Computed values

Within r2SCAN+rVV10, a C atom (in C12H34HfN4; bonded to 3 H and N; C-N 1.48 Å; one of 3 alike) of reacted Hf(NEtMe)4 (turned into C12H34HfN4 (with H2 from the slab, on O)) on α-cristobalite SiO₂(101) surface with 4.9 single silanol groups per nm² (coverage 0.61 × 10¹⁴ cm⁻²) (remark: other products may be lower) is found to have an interatomic distance between bonded C and H atoms of 1.09 Å and a vertical position with respect to the top non-H surface atom prior to adsorption of 1.7 Å.